First-principles data

We ran ωB97X-D3(BJ) on the gas-phase ligand exchange Sn(N(CH3)2)4 + Zn(C2H5)2 → Sn(N(CH3)2)3(C2H5) + Zn(N(CH3)2)(C2H5) and found that its first reactant's reacting Sn–N bond length is 2.01 Å, its first-reactant Mayer bond order for the Sn–N bond that undergoes reaction is 0.87, its Hirshfeld charge of Sn in the first reactant is 0.66 e, its length of the reacting Zn–C bond in the second reactant is 1.96 Å, its Mayer bond order (MBO) of the reactive Zn–C bond in the second reactant is 0.97 and its Hirshfeld (stockholder) charge of zinc in the second reactant is 0.48 e.